Computed values

r²SCAN+rVV10 gives the reaction Mo(CO)6 → Mo(CO)5* + CO on α-cristobalite SiO2(101) slab with 4.9 Si-H terminations per nm² of surface (surface cell area 1.63 nm²) (remark: the saddle may be that of another motion) a q_Bader of the reacting O atom at the transition state of -1.68 e, a q_Bader of the reacting Mo atom at the transition state of 1.40 e and a q_Bader of the reacting C atom at the transition state of 1.17 e.